Calculated properties

| crystal | symmetry | system | theory | remark | dislocation line energy (core + elastic) [eV/Å] |
|---|---|---|---|---|---|
| AlAs | F-43m | perfect screw dislocation, Burgers vector 1/2⟨110⟩, line along ⟨110⟩, core structure: shuffle set, in the middle of a six-membered ring, dipole array with cores 20 Å apart | HSE06 on r²SCAN geometries | not checked against measurements | 0.799 |